First-principles data

Formula, System, Theory, Remark, Initial-state ⟨EB(defect) − EB(no defect)⟩ for the O 1s level of the same atoms [eV]
amorphous InGaZnO4 of low density (5.24 g/cm³), "11 O atoms (those within 4 Å of the defect) at interstitial H (charge -1; as H on metal; nearest metals Zn at 1.8 Å, In at 1.9 Å, In at 2.8 Å, Ga at 2.8 Å and In at 3.1 Å)", r²SCAN, "not checked against measurements; a learned potential made the glass; usually not the lowest form at this charge; without the cell's charged background, about 0.2 eV higher per unit of positive charge", -0.03